First-principles data

With RPBE//r2SCAN+rVV10, we obtain for a neutral Sb atom on Ge's site in clean Ge(001)-2×1, strained by −3.0% in its plane (1.20 nm² cell) (remark: r2SCAN+rVV10 missed its lab check; the reference has a trapped carrier, so it depends on that one's depth) a ΔE(9→2), negative when favorable of -1.12 eV, a segregation energy from the ninth to the third atomic layer (between the dimer rows), negative if favourable of -0.41 eV, a ΔE(9→3) under a dimer row, negative when favorable of -0.47 eV, a segregation energy from the ninth to the fourth atomic layer (between the dimer rows), negative if favourable of -0.36 eV, an E_seg(9→4), site below a dimer row, negative = favourable of -0.30 eV and an energy of the atom in the sixth layer relative to the ninth layer of -0.19 eV.
With HSE06-D3(BJ)//r2SCAN+rVV10, we obtain for a neutral Bi atom on Ge's site in Ge(001)-(2×1)-H surface (slab model with a 1.28 nm² lateral cell) (remark: r2SCAN+rVV10 missed its lab check; a structure isn't fully relaxed) a ΔE(9→2), negative when favorable of -0.26 eV.
With rev-vdW-DF2//r2SCAN+rVV10, we obtain for a neutral N atom on Si's site in clean Si(001)-2×1, strained by −3.0% in its plane (2.22 nm² cell) (remark: r2SCAN+rVV10 missed its lab check; includes a rearrangement of the surface; the dopant has lost some of that site's bonds) a ΔE(9→2), negative when favorable of -0.92 eV.
With HSE06-D3(BJ)//r2SCAN+rVV10, we obtain for a neutral Al atom on Si's site in clean Si(001)-2×1, strained by −3.0% in its plane (2.22 nm² cell) (remark: r2SCAN+rVV10 missed its lab check; includes a rearrangement of the surface; its electronic state is in doubt; may include the trapping of the dopant's carrier) a ΔE(9→2), negative when favorable of -0.76 eV, a ΔE(9→3) under a dimer row, negative when favorable of -0.80 eV and an E_seg(9→4), site below a dimer row, negative = favourable of -0.30 eV.